DFT results

At the hybrid DFT (HSE06) level, neutral antisite Zr on the Bi sublattice (ZrBi) (site 2 of 2) in CaBi₂ZrO₆ (R3) (30-atom cell, from the pure elements) shows an energy of formation of -5.1 eV.
According to hybrid DFT (HSE06), Mn₂Pt₆Ni (Fmmm) (remark: not the ground state) has a magnetization M of 1.2 Bohr magnetons per atom.
According to DFT (r2SCAN), the (001) surface of perovskite InCrO₃ (5.2 Å film) (remark: not the ground state) has a maximum site-projected spin moment of 2.491 μB.
At the vdW-DF-cx level, Cd substituting for Bi (site 3 of 4) in Bi4Sb2S2Te7 (P1) (1 in 8) shows a calculated widest gap in the density of states around E_F of 0.405 eV and a calculated energy of the lowest unoccupied state relative to the highest occupied state of 0.000 eV.
According to DFT (PBEsol), a Mg atom occupying a W lattice site (MgW) in Ba₂WO₅ (Pnma) (1 in 4) has a net magnetic moment of the simulation cell (spin only) of 4 μB and a maximum site-projected spin moment of 0.889 μB.
At the DFT (PBEsol) level, CdZnS2 (Pna21) shows an enthalpy of formation of -0.7 eV atom⁻¹.
At the r²SCAN+rVV10 level, the (100) surface of LaZnPO (P4/nmm) (12.0 Å film) shows an electron affinity (EA) of 2.6 eV.
According to GW (G₀W₀@r²SCAN), an In atom occupying a B lattice site (InB) in Ga₂BP₃ (Cm) (1 in 6) has a calculated widest gap in the density of states around E_F of 1.701 eV and a calculated energy of the lowest unoccupied state relative to the highest occupied state of 1.701 eV.
At the DFT (PBEsol) level, the (010) surface of Zr2ZnAl (Amm2) (10.1 Å film) shows a DOS within ~0.2 eV of E_F of 1.138 states/eV per atom.
At the DFT (PBEsol) level, the (010) surface of Mg2Cd2HgS5 (Cm) (4.1 Å film) shows an electron affinity (EA) of 3.8 eV.
At the DFT (r2SCAN) level, ZrV2N (P4/nmm) shows a DOS within ~0.4 eV of E_F of 0.795 states/eV per atom.
According to hybrid DFT (HSE06), a neutral vacant N site (VN) (3-fold site) in RbLaSiC₄N₈ (I4̄) (30-atom cell) has an average outward relaxation of the first-neighbor shell around the defect of -0.749 Å and a largest atomic shift in the host crystal of 0.854 Å.
At the DFT (LDA) level, Ag substituting for Mo in MoO3-II (P21/m) (1 in 8) shows a net magnetic moment of the simulation cell (spin only) of 3 μB and a maximum site-projected spin moment of 1.732 μB.
According to hybrid DFT (HSE06), the (0001) surface of Pd₂Se₃ (R3̄c) (10.9 Å film) (remark: doubtful: it includes the strain energy of another functional's geometry) has a surface energy σ of 0.0 J/m2.
At the DFT (PBEsol) level, the (100) surface of Ag5Cu3 (I4mm) (7.9 Å film) (remark: doubtful) shows a DOS within ~0.2 eV of E_F of 0.374 states/eV per atom.
According to r²SCAN+D3(BJ), a two-dimensional crystal of HfSn₂S₃Se₃ (R3) (1 layer) (remark: doubtful) has a valence band maximum below the vacuum level of 6.4 eV.